DFT results

Compound	Symmetry	System	Method	Result	lab value
Ti4Mn3Fe	P4/mmm	V substituting for Ti (next to 8 Mn), 1 in 16	SevenNet-0 (machine-learned potential)	substitution energy 0.11 eV	-
HfTi₄Mo₃Si₈ (hafnium titanium molybdenum silicide)	Pmm2	germanium at the silicon position (site 2 of 4), 1/16 substitution	GGA-PBEsol	average DOS within approximately ±0.4 eV of the Fermi level 0.569 states/eV per atom	-
ZnTe (zinc telluride)	Pmmn	(010) surface, 19.8-Å-thick slab	BEEF-vdW	calculated lowest direct band-gap energy E_dir 1.254 eV	bulk ZnTe (zincblende, F-43m): band gap = 2.28 eV (300 K)
Ca3Ni3Ga8	P-1	Si substituting for Ga (7-fold site), 1 in 16	HSE	substitution energy 0.17 eV	-